Calculated properties

Q: What does PET-OMat-S (machine-learned potential) give for Ga5P3Sb2 (I-4m2)?
A: The elastic constant C44 is 45.37 GPa, the Poisson's ratio (Hill average) is 0.247, the Vickers hardness (empirical estimate) is 5.447 GPa, the longitudinal speed of sound in a polycrystal is 4.786 km/s, the transverse speed of sound in a polycrystal is 2.774 km/s and the elastic Debye temperature is 316.6 K.

Q: What does SevenNet-l3i5 (machine-learned potential) give for the Cu-Ni-Ga-Al compound CuNiGaAl (P4mm) (remark: doubtful: it relaxed to a cell whose proportions differ from the given one's by over 8%)?
A: The elastic constant C44 is 26.81 GPa, the Poisson's ratio (Hill average) is 0.405, the longitudinal speed of sound in a polycrystal is 4.924 km/s, the transverse speed of sound in a polycrystal is 1.966 km/s and the elastic Debye temperature is 282.1 K.

Task: estimate the PET-OMAD-S (machine-learned potential) result for KInSe2 (potassium indium selenide) (P-3m1).
Answer: elastic constant C44 19.56 GPa, Poisson's ratio (Hill average) 0.278, longitudinal speed of sound in a polycrystal 3.656 km/s, transverse speed of sound in a polycrystal 2.026 km/s and elastic Debye temperature 224.4 K

Q: What does PET-OMat-S (machine-learned potential) give for the Ti-Ni-Ga compound Ti3Ni2Ga (P4/mmm)?
A: The elastic constant C44 is 62.41 GPa, the Poisson's ratio (Hill average) is 0.359, the longitudinal speed of sound in a polycrystal is 5.353 km/s, the transverse speed of sound in a polycrystal is 2.513 km/s and the elastic Debye temperature is 346.6 K.

Q: What does PET-OMAD-S (machine-learned potential) give for GeSn2Se2Te (P3m1)?
A: The elastic constant C44 is 31.20 GPa, the Poisson's ratio (Hill average) is 0.290, the longitudinal speed of sound in a polycrystal is 3.305 km/s, the transverse speed of sound in a polycrystal is 1.796 km/s and the elastic Debye temperature is 200.6 K.

Q: What does PBEsol give for In5N2As3 (I-4m2)?
A: The elastic constant C44 is 35.77 GPa, the Poisson's ratio (Hill average) is 0.330, the Vickers hardness (empirical estimate) is 4.496 GPa, the longitudinal speed of sound in a polycrystal is 4.353 km/s, the transverse speed of sound in a polycrystal is 2.195 km/s and the elastic Debye temperature is 260.6 K.

Task: estimate the r2SCAN result for Ca2MgNBi (P4/mmm).
Answer: elastic constant C44 66.64 GPa, Poisson's ratio (Hill average) 0.175, longitudinal speed of sound in a polycrystal 5.170 km/s, transverse speed of sound in a polycrystal 3.246 km/s and elastic Debye temperature 383.9 K

Task: estimate the HISS result for MgY2Zn (Fm-3m).
Answer: elastic constant C44 50.57 GPa, Poisson's ratio (Hill average) 0.250, longitudinal speed of sound in a polycrystal 4.609 km/s, transverse speed of sound in a polycrystal 2.661 km/s and elastic Debye temperature 299.8 K

Task: estimate the PET-MAD-S 1.6 (machine-learned potential) result for Ra2ZnF6 (radium zinc fluoride) (P-3m1).
Answer: elastic constant C44 38.19 GPa, Poisson's ratio (Hill average) 0.318, longitudinal speed of sound in a polycrystal 3.880 km/s, transverse speed of sound in a polycrystal 2.003 km/s and elastic Debye temperature 264.6 K

Task: estimate the rVV10 result for HfPt2S5Se (P3m1).
Answer: elastic constant C44 15.71 GPa and Poisson's ratio (Hill average) 0.241

Task: estimate the MACE-MPA-0 (machine-learned potential) result for Ta2Nb2Ru (I4/mmm).
Answer: elastic constant C44 65.37 GPa, Poisson's ratio (Hill average) 0.362, longitudinal speed of sound in a polycrystal 5.293 km/s, transverse speed of sound in a polycrystal 2.462 km/s and elastic Debye temperature 319.2 K

Task: estimate the PET-OMat-S (machine-learned potential) result for CsKLiSb (cesium potassium lithium antimonide) (R3m).
Answer: elastic constant C44 2.50 GPa, Poisson's ratio (Hill average) 0.267, longitudinal speed of sound in a polycrystal 1.955 km/s, transverse speed of sound in a polycrystal 1.102 km/s and elastic Debye temperature 104.0 K

Q: What does PBEsol give for Ti2PtNiCu2Al2 (P-4m2)?
A: The elastic constant C44 is 106.0 GPa, the Poisson's ratio (Hill average) is 0.356, the longitudinal speed of sound in a polycrystal is 5.466 km/s, the transverse speed of sound in a polycrystal is 2.582 km/s and the elastic Debye temperature is 363.8 K.

Q: What does PET-MAD-S 1.6 (machine-learned potential) give for the Y-Cu-Al compound Y3CuAl5 (P-62m)?
A: The elastic constant C44 is 73.07 GPa, the Poisson's ratio (Hill average) is 0.213, the longitudinal speed of sound in a polycrystal is 5.746 km/s, the transverse speed of sound in a polycrystal is 3.470 km/s and the elastic Debye temperature is 418.7 K.

Q: What does SevenNet-l3i5 (machine-learned potential) give for La2PtPdP2 (lanthanum platinum palladium phosphide) (P-6m2)?
A: The elastic constant C44 is 35.98 GPa, the Poisson's ratio (Hill average) is 0.349, the longitudinal speed of sound in a polycrystal is 4.336 km/s, the transverse speed of sound in a polycrystal is 2.091 km/s and the elastic Debye temperature is 252.2 K.

Task: estimate the MACE-MPA-0 (machine-learned potential) result for Hf4AlC2As (P-6m2).
Answer: elastic constant C44 108.5 GPa, Poisson's ratio (Hill average) 0.243, longitudinal speed of sound in a polycrystal 5.004 km/s, transverse speed of sound in a polycrystal 2.914 km/s and elastic Debye temperature 380.1 K

Q: What does PBEsol give for RbKNaAs (rubidium potassium sodium arsenide) (F-43m)?
A: The elastic constant C44 is 6.24 GPa and the longitudinal speed of sound in a polycrystal is 2.975 km/s.

Task: estimate the PBEsol result for VTiSi2C4 (P3m1).
Answer: elastic constant C44 30.94 GPa, Poisson's ratio (Hill average) 0.344, longitudinal speed of sound in a polycrystal 8.895 km/s, transverse speed of sound in a polycrystal 4.340 km/s and elastic Debye temperature 649.5 K

Q: What does PET-OMat-S (machine-learned potential) give for MgZn2S2Se (P3m1)?
A: The elastic constant C44 is 19.77 GPa, the Poisson's ratio (Hill average) is 0.315, the longitudinal speed of sound in a polycrystal is 4.979 km/s, the transverse speed of sound in a polycrystal is 2.586 km/s and the elastic Debye temperature is 306.1 K.

Q: What does MACE-MPA-0 (machine-learned potential) give for RbScMnCl6 (P312)?
A: The elastic constant C44 is 0.84 GPa, the Poisson's ratio (Hill average) is 0.431, the longitudinal speed of sound in a polycrystal is 3.130 km/s, the transverse speed of sound in a polycrystal is 1.089 km/s and the elastic Debye temperature is 113.2 K.

Q: What does PET-OMat-S (machine-learned potential) give for Al3PO7 (R3m)?
A: The elastic constant C44 is 82.06 GPa, the Poisson's ratio (Hill average) is 0.283, the longitudinal speed of sound in a polycrystal is 9.388 km/s, the transverse speed of sound in a polycrystal is 5.163 km/s and the elastic Debye temperature is 784.2 K.

Q: What does PET-MAD-S 1.6+D3(BJ) (machine-learned potential) give for Sr2CuO2Cl (R-3m)?
A: The elastic constant C44 is 18.37 GPa, the Poisson's ratio (Hill average) is 0.340, the longitudinal speed of sound in a polycrystal is 4.584 km/s, the transverse speed of sound in a polycrystal is 2.259 km/s and the elastic Debye temperature is 273.4 K.

Task: estimate the PET-OMAD-S (machine-learned potential) result for ZrSn2O6 (P-31m).
Answer: elastic constant C44 121.8 GPa, Poisson's ratio (Hill average) 0.290, longitudinal speed of sound in a polycrystal 6.935 km/s, transverse speed of sound in a polycrystal 3.768 km/s and elastic Debye temperature 543.7 K

Task: estimate the PET-MAD-S 1.6 (machine-learned potential) result for the Zr-Cu-Ga compound Zr3Cu4Ga2 (P-62m).
Answer: elastic constant C44 78.19 GPa, Poisson's ratio (Hill average) 0.281, longitudinal speed of sound in a polycrystal 5.141 km/s, transverse speed of sound in a polycrystal 2.838 km/s and elastic Debye temperature 374.1 K

Q: What does PBEsol give for the Hf-Rh-Co compound HfRhCo4 (F-43m)?
A: The elastic constant C44 is 96.63 GPa, the largest spin moment on one atom is 1.512 μB, the Poisson's ratio (Hill average) is 0.321, the longitudinal speed of sound in a polycrystal is 5.498 km/s, the transverse speed of sound in a polycrystal is 2.825 km/s and the elastic Debye temperature is 406.9 K.

Task: estimate the PET-MAD-S 1.6 (machine-learned potential) result for BaMgBiF (barium magnesium bismuth fluoride) (P4/nmm).
Answer: elastic constant C44 24.80 GPa, Poisson's ratio (Hill average) 0.256, longitudinal speed of sound in a polycrystal 3.322 km/s, transverse speed of sound in a polycrystal 1.904 km/s and elastic Debye temperature 210.0 K

Q: What does GFN1-xTB (tight binding) give for InGa5As6 (indium gallium arsenide) (P31m)?
A: The elastic constant C44 is 21.38 GPa, the Poisson's ratio (Hill average) is 0.299, the Vickers hardness (empirical estimate) is 4.149 GPa, the longitudinal speed of sound in a polycrystal is 4.281 km/s, the transverse speed of sound in a polycrystal is 2.292 km/s and the elastic Debye temperature is 263.7 K.

Q: What does LDA give for TaFeIrZn (F-43m)?
A: The elastic constant C44 is 136.8 GPa, the Poisson's ratio (Hill average) is 0.325, the longitudinal speed of sound in a polycrystal is 5.196 km/s, the transverse speed of sound in a polycrystal is 2.645 km/s and the elastic Debye temperature is 372.2 K.

Task: estimate the PET-OMat-S (machine-learned potential) result for the Sr-Mg-Zn-Ga compound SrMg2Zn2Ga2 (R-3m).
Answer: elastic constant C44 28.30 GPa, Poisson's ratio (Hill average) 0.207, longitudinal speed of sound in a polycrystal 4.402 km/s, transverse speed of sound in a polycrystal 2.675 km/s and elastic Debye temperature 315.6 K

Task: estimate the MACE-MPA-0 (machine-learned potential) result for LiCa2PO (P4/mmm).
Answer: elastic constant C44 42.15 GPa, Poisson's ratio (Hill average) 0.211, longitudinal speed of sound in a polycrystal 6.979 km/s, transverse speed of sound in a polycrystal 4.225 km/s and elastic Debye temperature 534.3 K

Q: What does PET-OMat-S (machine-learned potential) give for HgMnSeTe (P3m1) (remark: not the ground state)?
A: The elastic constant C44 is 11.19 GPa, the Poisson's ratio (Hill average) is 0.354, the longitudinal speed of sound in a polycrystal is 3.025 km/s, the transverse speed of sound in a polycrystal is 1.438 km/s and the elastic Debye temperature is 153.0 K.

Task: estimate the rVV10 result for VMoSe3Te (P3m1).
Answer: elastic constant C44 11.65 GPa, largest spin moment on one atom 0.924 μB and Poisson's ratio (Hill average) 0.260